Computed values

We ran HSE06 on K₃CsGe₉ [I4mm, No. 107] and found that its calculated energy gap is 1.56 eV.
When Fm-3m Cu(110) on P6/mmm NdGa2(10-11), fit 3 is calculated with r2SCAN+rVV10, the work of separation is 2.46 J/m2, the smallest cross-interface atomic separation is 2.33 Å and the Φ(Cu) − Φ(NdGa₂) is 0.604 eV.